Computed values

At the r²SCAN level, Pd6AuGa2 in Fmmm shows an imaginary part of the dielectric constant due to interband transitions at 3 eV of 9.3 and an imaginary part of the dielectric constant due to interband transitions at 5 eV of 5.7.
At the r2SCAN+rVV10 level, ZrSn2F8 in C2/m (remark: elastically unstable) shows an elastic stiffness constant C44 of 0.0 GPa, an elastic stiffness constant C55 of 14.8 GPa, an elastic stiffness constant C66 of -5.0 GPa, an elastic stiffness constant C15 of -3.5 GPa, an elastic stiffness constant C25 of 6.4 GPa and an elastic stiffness constant C35 of 2.5 GPa.
At the r2SCAN+rVV10 level, TlErS2 in R-3m shows a Tl 6s electron count per atom (filled states) of 1.9, an occupied Tl 6s band center relative to the valence band maximum of -4.65 eV, a Tl 6p electron count per atom (filled states) of 0.9, an Er 5d electron count per atom (filled states) of 1.8, a S 3p electron count per atom (filled states) of 4.7 and an occupied S 3p band center relative to the valence band maximum of -2.68 eV.
At the r2SCAN+rVV10 level, Tl2Np2PuS6 in C2/m shows a Tl-6s N(E_F) per eV per Tl atom of 0.002, a Tl-6p N(E_F) per eV per Tl atom of 0.012, a Np-6d N(E_F) per eV per Np atom of 0.057, a Np-5f N(E_F) per eV per Np atom of 0.57, a Pu-6d N(E_F) per eV per Pu atom of 0.037 and a Pu-5f N(E_F) per eV per Pu atom of 0.91.
According to r²SCAN, SrMnOSe in P2_1/m has a V_zz(Sr) of 7.94 ×10²¹ V/m², a η_Q(Sr) of 0.75, a magnitude of the Sr quadrupole coupling constant of 58.6 MHz, a highest nuclear quadrupole resonance frequency of strontium of 9.31 MHz, a V_zz(Mn) of -7.92 ×10²¹ V/m² and a η_Q(Mn) of 0.01.
At the r2SCAN+U level, KAgNpBr6 in P-31c shows a V_zz(Br) of -11.0 ×10²¹ V/m², a η_Q(Br) of 0.71, a magnitude of the Br quadrupole coupling constant of 82.0 MHz and a highest nuclear quadrupole resonance frequency of bromine of 44.3 MHz.
According to r²SCAN, orthorhombic Zr7Ni10 in Cmce has an avg. Im ε_inter for λ from 800 to 2500 nm of 50.
At the r2SCAN+rVV10 level, KHgAuS2 in P2/c shows a m_e* at 7° from [101] of 0.49 m₀, a m_e* at 2° from [10−1] of 0.69 m₀ and an electron effective mass along b of 1.6 m₀.
According to r²SCAN, AuCu3-type YPt3 has a V_zz(Y) of 0.00 ×10²¹ V/m².
At the r²SCAN level, MnGaIO6 in P-31c shows a magnetization M of 0.00 μ_B/atom.
According to r²SCAN, Pd6InAs in P4/mmm has a NN Pd–As separation of 2.75 angstrom, a nearest-neighbour spacing d(Pd–Pd) of 2.75 angstrom and a NN Pd–In separation of 2.79 angstrom.
According to r²SCAN, Mn2NiZn in P4mm has a V_zz(Ni) of -1.30 ×10²¹ V/m², a η_Q(Ni) of 0.00, a magnitude of the Ni quadrupole coupling constant of 5.09 MHz, a highest nuclear quadrupole resonance frequency of nickel of 2.54 MHz, a V_zz(Zn) of -1.75 ×10²¹ V/m² and a η_Q(Zn) of 0.00.
According to r²SCAN, YScW2C3 in Cm has an average Bader volume of Y of 13.7 Å3, an average Bader volume of Sc of 10.4 Å3, an average Bader volume of W of 17.2 Å3 and an average Bader volume of C of 13.1 Å3.
According to r²SCAN, MgZr2Rh3 in P4/mmm has a λ at the reflectance dip of 500 nm and a dip reflectivity R_dip of 40 %.
According to r²SCAN, Sc3MgFe2 in P4/mmm has a fractional change in magnetic moment per fractional change in volume of 0.68 and a hydrostatic bulk modulus of 63.5 GPa.
At the r2SCAN+rVV10 level, K2Cd3SnP4 in Cm shows an average Bader volume of K of 21.2 Å3, an average Bader volume of Cd of 21.6 Å3, an average Bader volume of Sn of 22.9 Å3 and an average Bader volume of P of 31.2 Å3.